interstitial oxygen in low-density amorphous InGaZnO4 (5.53 g/cm³), at a site where it rests at charge 0 as a peroxide ion, with O bonded to Zn at 2.05 Å, Zn at 2.05 Å, Zn at 2.35 Å, and O bonded to Zn at 2.14 Å, In at 2.20 Å, In at 2.26 Å / HSE06 (relaxed in HSE06) (remark: a learned potential made the glass; not checked against measurements, and a related check on crystals missed; the RPA puts such levels lower in energy; one site in one model) / transition level below conduction band (0/-2) 1.03 eV